At the PBEsol + Landauer transport level, the S-decorated Σ9 (114)[11̄0] symmetric tilt grain boundary in bcc W (interstitial dopant, areal concentration 4.69×10¹⁸ m⁻²) (remark: the same calculation in r2SCAN missed its lab check on pure metals' clean boundaries; the solute changed the boundary's structure; may not be converged) shows a specific resistance added to the clean boundary's of 0.52 fΩ m², a specific resistance of 1.75 fΩ m², a mean electron reflection probability of 62.4 % and a Landauer conductance per area of 0.3570 ×10¹⁵ S/m².

At the harmonic transition-state theory on RPBE//rev-vdW-DF2 level, hydrogen transfer from cyclo[CH₂CH₂CH₂CH₂CHCH]* to the mixed Si–Ti-terminated C54-TiSi₂(131) surface (axes a < b < c), giving cyclo[CH₂CH₂CH₂CHCHCH]* + H* shows a log10 of the forward rate constant in s⁻¹ (200 °C) of 7.7, a log10 of the forward rate constant in s⁻¹ (300 °C) of 8.7, a log10 of the forward rate constant in s⁻¹ (400 °C) of 9.4, a log10 of the backward rate constant in s⁻¹ (300 °C, per site at unit coverages) of 9.9 and a log10 of the reaction probability per collision from the gas (300 °C) of -9.3.

At the PBEsol on HSE06 geometries level, the Mg_{C}-O_{C} complex in cubic diamond (carbon) (charge -1, spin 1/2, about Cs symmetry, nucleus: C with 3 C at 1.48 to 1.50 Å and 1 Mg at 2.55 Å, with the most spin) shows an isotropic ¹³C hyperfine coupling a of 102 MHz, an axial ¹³C hyperfine coupling b (A∥ = a + 2b) of 67.9 MHz and a net spin on the atom (in its Voronoi cell) of 0.572 electrons.

At the optB88-vdW//rev-vdW-DF2 level, cyclo[CH2CH2CH2CH2CHCH] adsorbed on Mo/Si-terminated tetragonal MoSi2(110) (remark: the same calculation in rev-vdW-DF2 missed its lab check) shows an adsorption energy (negative if bound) of -1.29 eV and a formation energy (against CH4(g) and H2(g)) of 3.92 eV.